crystal  system  theory  remark  ¹⁷O quadrupolar coupling constant C_Q [MHz]
a-InGaZnO$_{4}$ obtained at a quenching rate of 3 K ps⁻¹  O atom (bonded to 3 In and 1 Zn; 2.58 Å from the defect) at an O vacancy holding one H (charge +1; as H on metal; the missing O was bonded to 2 Ga and 1 Zn; nearest metals Ga at 1.8 Å, Ga at 2.0 Å, Zn at 2.7 Å, Zn at 2.9 Å and Zn at 3.2 Å)  LAK on r2SCAN geometries  such values missed their lab check; a learned potential made the glass  1.71